First-principles data

[DFT-r2SCAN] Ca2Sb2O7 (space group Fd-3m, no. 227): electronic permittivity by r2SCAN = 3.91